{"formula": "Y2MgCu9", "sg": "R-3m", "xc": "DFT (r2SCAN)", "width of hyperbolic range [eV]": 0.00, "mean interband ε2 from 800 to 2500 nm": 58}
{"formula": "NdPm₂SmN₄", "sg": "P2/m, No. 10", "xc": "DFT (r2SCAN)", "nearest neighbours (Pm–N) [Å]": 2.54, "nearest neighbours (Sm–N) [Å]": 2.54, "nearest neighbours (Nd–N) [Å]": 2.56}